First-principles data

* rhombohedral BFO [R3c, No. 161], (0001) in-plane biaxial strain of +1.2%: PBEsol net magnetization 0.00 Bohr magnetons per atom; vs observed: BiFeO3 (perovskite): saturation moment per atom = 0.01 μB (in a saturating field, 5 K, weak ferromagnetism of canted antiferromagnet, epitaxial film, SQUID magnetometry)
* Pb$_{3}$Mn$_{2}$Si$_{4}$O$_{14}$ [P321, No. 150]: PBE+U net magnetization 0.35 Bohr magnetons per atom
* NdRuO3 [Pm-3m], on the lattice of NdCoO3: PBE (remark: doubtful) net magnetization 0.56 Bohr magnetons per atom
* GaVTe$_{4}$ [P2/m, No. 10]: r2SCAN net magnetization 0.00 Bohr magnetons per atom
* CuCd2ZnO4 [Amm2]: PBEsol net magnetization 0.12 Bohr magnetons per atom
* Ta$_{2}$Fe$_{3}$Ga [P6$_{3}$/mmc, No. 194]: WC net magnetization 0.73 Bohr magnetons per atom
* B2 TiCo: PBEsol net magnetization 0.39 Bohr magnetons per atom
* Rb$_{2}$HgCrF$_{6}$ [Fm$\bar{3}$m, No. 225]: PBE net magnetization 0.24 Bohr magnetons per atom
* RuAu$_{4}$ [R$\bar{3}$m, No. 166]: r2SCAN net magnetization 0.31 Bohr magnetons per atom
* Ni3Fe [R-3m], -2% uniaxial strain along [11-20]: PBEsol net magnetization 1.05 Bohr magnetons per atom; vs observed: unstrained Ni3Fe (Cu3Au type, Pm-3m): saturation moment per atom = 1.2 μB (ordered, approximate)
* NbWCo4 [F-43m], -1.5% uniaxial strain along [110]: PBEsol net magnetization 0.10 Bohr magnetons per atom
* perovskite yttrium chromite, (100) in-plane biaxial strain of +2%: PBE (remark: not the ground state) net magnetization 0.60 Bohr magnetons per atom